Fe$_4$CoIr$_7$ in Cmmm | r²SCAN (remark: not the ground state; doubtful) | enthalpy of formation: -0.01 eV per atom
SnZnS$_2$, 2D sheet | PBEsol (remark: doubtful: it includes the strain energy of another functional's geometry) | enthalpy of formation: -0.43 eV per atom
rutile NbO$_2$ in P4$_2$/mnm | r²SCAN | enthalpy of formation: -2.80 eV per atom [observed: formation enthalpy = -797 kJ/mol, or -2.75 eV/atom (rutile type)]
Au$_8$CuAgIn$_2$ in Pmmm, (1+1) SL | PBEsol | enthalpy of formation: -0.07 eV per atom